First-principles data

With RPBE//r2SCAN+rVV10, we obtain for the etch step (*O)2SiF2 + HF(g) → (*O)SiF3 + *OH (HF breaking the Si-O back bond) on amorphous SiO2 with 4.1 OH per nm² (at a site where one Si atom starts bonded to F at 1.58, F at 1.58, O at 1.59, O at 1.61 Å, 1.45 nm² cell) (remark: r2SCAN+rVV10 missed its lab check on barriers; one patch of a glass that a learned potential made; one site of one small amorphous model; the surface is metastable, as it has a lower form) an E(TS) − E(adsorbed state) of 0.64 eV, a relative energy of the transition state, with the separated reactants as zero of 0.84 eV, a reverse activation barrier, E_a,rev of 0.92 eV and a maximum energy climb along the reaction path, from any state to a later one of 0.84 eV.
Calculations on Ti incorporated on the Si sublattice in ruthenium monosilicide (RuSi) (#221) with r2SCAN + defect scattering theory (remark: not checked against measurements) yield a residual resistivity per atomic percent in the dilute limit of 9.88 μΩ cm per at.%.
Calculations on a free pair of neutral krypton and tellurium atoms (for the lowest-energy unrestricted determinant found) with scalar-relativistic r2SCAN yield a net number of unpaired electrons at 1.3 Å of 0.00, a net number of unpaired electrons at 1.4 Å of 0.00, a net number of unpaired electrons at 1.5 Å of 0.00, a net number of unpaired electrons at 1.6 Å of 0.00, a net number of unpaired electrons at 1.8 Å of 0.00 and a net number of unpaired electrons at 2 Å of 0.00.
Calculations on the reaction Si-CH3 + H2 → Si-H + CH4 of one molecule with one Si-CH3 bond in amorphous carbon-doped silicon oxide (SiCOH) with a methyl/Si molar ratio of one third (represented by Si₃₀C₁₀O₅₅H₃₀) (one typical bond, r = 1.83 Å, θ(Si–C–X) = 110°/111°/112°, nearest neighbors of attacked Si: 3 O and 1 C, of leaving C: 3 H and 1 Si) with r2SCAN on r2SCAN+rVV10 geometries (remark: the same calculation in r2SCAN+rVV10 missed its lab check on reaction energies; the glass is a bond-switching model) yield an overall reaction energy from the separated molecule and glass to the reacted glass and gaseous by-product (negative if exothermic) of -0.15 eV.
Calculations on the Si–N bond-breaking reaction between HF and Si(NHSiH₃)₂(NH₂)-NHSiH₃ (silicon nitride in the cluster approximation) under aqueous conditions (explicit solvation by 3 further H2O, 1 mol dm⁻³ etchant, by an associative mechanism) with ωB97M-V/SMD//B3LYP-D4 (remark: this method missed its lab check; probably overstates the barrier, as another protonated group would leave first; ωB97M-V's Si-N barriers are far below those from measured etch rates) yield a gas-phase electronic contribution to the activation free energy at 25 °C of 63.1 kJ/mol, a continuum solvation contribution to the Gibbs energy of activation at 25 °C of 17.4 kJ/mol, a zero-point component ΔE_ZPE of the Gibbs activation energy at 25 °C of -12.2 kJ/mol, a thermal enthalpy term in the activation free energy at 25 °C of -3.0 kJ/mol and a contribution of the entropy of activation to ΔG‡ at 25 °C (−TΔS‡) of 5.7 kJ/mol.
With r2SCAN+rVV10 + spin-orbit coupling, we obtain for substitutional defect Si_Ga in an unsupported GaS sheet one monolayer thick (remark: such values missed their lab check) a charge-state transition level (+/0) referenced to the VBM of 2.09 eV, a donor ionization energy (+/0) of 0.71 eV, a vacuum-aligned ε(+1/0) of -4.40 eV, an acceptor ionization energy (0/−) of 2.39 eV, a charge-state transition level (0/−) under the CBM of 0.41 eV and a vacuum-aligned ε(0/-1) of -4.10 eV.
Calculations on a freestanding ZrO₂ membrane with (011) faces and 4 cation layers, derived from the polar oIII polymorph (Pca2_1) (polar axis [001], coverage of 3 H₂O per 38 Å² on each face, with 1 H⁺ per 38 Å² shifted from the positive face to the negative face) with one-shot HSE06 on r2SCAN+rVV10 orbitals and geometries (remark: not checked against measurements) yield a surface energy per unit area (mean of both faces, relative to the crystal and free H2O at 0 K) of -0.1 J m-2, an E_rel w.r.t. monoclinic P21/c bulk and H₂O(g) at 0 K of 16.6 meV per cation and a parent-crystal ΔE vs. bulk monoclinic (P21/c) of 62.4 meV per cation.
Calculations on the ferroelectric orthorhombic phase of HfO₂ with 12.5% Ce on cation sites, the dopants in a cluster of adjacent sites (unstrained Hf₂₈Ce₄O₆₄ supercell) with r2SCAN+rVV10 (remark: not checked against measurements) yield a B_VRH of 220 GPa and a shear modulus (Voigt–Reuss–Hill average) of 109 GPa.
With r2SCAN + T-matrix and Boltzmann transport, we obtain for Zn on Ge's site in diamond-cubic Ge (Fd-3m) (charge -2, no free-carrier scattering, 1e20 defects/cm³, 300 K, relaxation-time approximation) (remark: this method missed its lab check on dopants that give free carriers) an upper cutoff frequency for 50% of the cumulative phonon thermal conductivity of 1.3 THz and a phonon mean free path ℓ at which the normalised accumulated κ is 50% of 440 nm.
Calculations on an O atom (bonded to 1 In, 1 Ga and 2 Zn; 2.95 Å from the defect) at an O vacancy holding one H (charge +1; as H on metal; the missing O was bonded to 1 In, 1 Ga and 1 Zn; nearest metals Ga at 2.0 Å, Zn at 2.3 Å, In at 2.7 Å, Zn at 3.3 Å and Zn at 3.5 Å) in amorphous InGaZnO_x (In/Ga/Zn molar ratio 1/3/6) with HSE06 on r2SCAN geometries (remark: such values missed their lab check; a learned potential made the glass; includes a lasting rearrangement of the glass; the sign means little, as η is near 1) yield a ¹⁷O quadrupolar coupling constant C_Q of -4.18 MHz.
Calculations on NF₃ adsorbed on the clean NiAl(110) surface (1.08 intact molecules per nm²) with r2SCAN+rVV10 (remark: at best metastable, as a reacted form is lower in r2SCAN+rVV10) yield a total Bader charge summed over the adsorbate atoms, net of nuclear charge of -0.04 e and a work function change upon adsorption of -0.07 eV.
Calculations on Ag₂AlLi (#225) (single-crystalline, specularity parameter p = 0, average over crystal orientations) with RPBE + a Boltzmann size-effect model (remark: not checked against measurements; its bulk resistivity comes from a calculation that missed its lab check) yield a resistivity of a 5 nm wide square wire at 295 K of 22.9 uOhm cm, a resistivity of a 10 nm wide square wire at 295 K of 14.1 uOhm cm, a resistivity of a 20 nm wide square wire at 295 K of 9.60 uOhm cm and a resistivity of a 50 nm wide square wire at 295 K of 6.92 uOhm cm.
With r2SCAN meta-GGA, we obtain for an In atom (bonded to 5 O; 3.78 Å from the defect) at an O vacancy holding one H (charge -1; as H on metal; the missing O was bonded to 1 In, 1 Ga and 1 Zn; nearest metals In at 1.5 Å, Ga at 1.6 Å, Ga at 2.6 Å, Ga at 3.5 Å and Ga at 3.6 Å) in non-crystalline InGaZnO₄ (remark: such values missed their lab check, which had only other elements; a learned potential made the glass; the structure isn't a minimum in HSE06; metals trap two of the electrons, and in HSE06 such forms are almost never as stable as charge +1) a ¹¹⁵In nuclear quadrupole coupling constant (C_Q) of 248 MHz and a quadrupole asymmetry parameter η of 0.68.
With PBEsol ΔSCF on r2SCAN geometries, we obtain for O on C's site next to P on C's site in 4H-SiC (P63mc) (4H polytype, charge +1, on the C site with 4 Si at 1.89 Å, atom: O with 2 Si at 1.68 to 1.69 Å, part of the defect) (remark: such values missed their lab check) an O 1s core-level binding energy shift relative to substitutional O on the C site in charge state +2 of -2.11 eV.
With harmonic transition-state theory on rev-vdW-DF2, we obtain for the reaction C2* → 2 C* on Mo(110) precovered with 10.7 O per nm² (periodic surface cell of 1.12 square nanometres) (remark: this method missed its lab check on clean surfaces' barriers; the layer has a lower arrangement that the search missed; the layer rearranges into a higher form than its reference, and a lower one may exist) a log10 of the reverse rate coefficient in s⁻¹ per surface site at 300 °C, for unit coverages of the reacting species of -6.9.
Calculations on the etch step *Re + *Br → ReBr(g) (the Re is an adatom, and takes Br from the terrace) on Re(0001) with 1.0 Br per nm² on its terrace (1.05 nm² cell) with r2SCAN+rVV10 (remark: the open-shell product is less sure) yield a ZPE(separated products) − ZPE(reactants) of -0.03 eV.
With r2SCAN meta-GGA, we obtain for nitrogen substituting for oxygen in amorphous indium gallium zinc oxide (In:Ga:Zn = 2:1:1) (charge -1, as a nitride ion, with N bonded to In at 2.09 Å, In at 2.11 Å, In at 2.14 Å, In at 2.28 Å) (remark: a learned potential made the glass) a highest harmonic wavenumber of the defect with the host atoms frozen of 647 cm-1 and an atoms-in-molecules (AIM) charge on that nitrogen atom of -1.51 e.
Calculations on a single Ir adatom at an A step (with a square microfacet), with Co in every second site of its edge, of Ir(111) with transition-state theory on RPBE with PBEsol's prefactor (remark: the same calculation in r2SCAN+rVV10 missed its lab check on barriers; the adatom is metastable, as it's lower once it enters or rearranges the surface; the added element's arrangement is assumed) yield a hopping rate per path for step descent at 25 °C of 4.7 s⁻¹, a hopping rate per path for step descent at 100 °C of 1000 s⁻¹, a hopping rate per path for step descent at 250 °C of 480000 s⁻¹ and a hopping rate per path for step descent at 400 °C of 1.5e+07 s⁻¹.
With HSE06-D3//r2SCAN+rVV10, we obtain for NH₃ adsorbed on F-terminated Si(100)-(2×1) with one F per dimer atom (0.85 intact molecules per nm²) (remark: not checked against measurements) an E_ads (negative for stable adsorption) of -0.53 eV.
Calculations on the gas-phase reaction RuH2(CO)4 → RuH(CO)4 + H with a collision-limit estimate on ωB97M-V//PBE0-D3(BJ) (remark: not checked against measurements) yield a log10 of the upper limit to the high-pressure-limit rate constant (s⁻¹) at 200 °C of -17.0, a log10 of the upper limit to the high-pressure-limit rate constant (s⁻¹) at 300 °C of -11.1 and a log10 of the upper limit to the high-pressure-limit rate constant (s⁻¹) at 400 °C of -6.9.
Calculations on the reaction Mg* + Cl* + HI(g) → MgI* + HCl(g) at a top Mg atom (originally bonded to 5 Cl) on MgCl₂(10-14) (in-plane supercell area: 1.56 nm2) with RPBE//r2SCAN+rVV10 (remark: not checked against measurements) yield a reaction energy of ligand uptake of 0.24 eV.
With PBE0-D3(BJ)/SMD//B3LYP-D4, we obtain for Si–N bond cleavage in the silicon nitride cluster model Si(OH)₃-NH₂ by HF with HCl in aqueous solution (explicit solvation by 3 extra waters, 1 molar etchant in preassociated form, associative channel) (remark: this method missed its lab check; the change with temperature is unreliable; ωB97M-V's Si-N barriers are far below those from measured etch rates) a log10(k_Eyring/s⁻¹) per bond at 80 °C with 1 mol/L pre-associated etchant of 9.8.
With scalar-relativistic r2SCAN, we obtain for a free pair of neutral lithium and magnesium atoms (for the lowest-energy unrestricted determinant found) a net number of unpaired electrons at 2 Å of 1, a net number of unpaired electrons at 2.2 Å of 1, a net number of unpaired electrons at 2.4 Å of 1 and a net number of unpaired electrons at 2.6 Å of 1.
With HSE06 + Boltzmann transport with a constant mean free path, we obtain for Tl₅Y₃ (#63) (r2SCAN-relaxed structure, b < a < c) (remark: the same calculation in r2SCAN missed its lab check) a Hall carrier concentration n_H at 295 K (from the magnitude of the mean R_H) of 2.20 ×10²² cm⁻³ and a Hall mobility at 295 K normalized to a 1 nm mean free path of 1.20 cm²/(V s).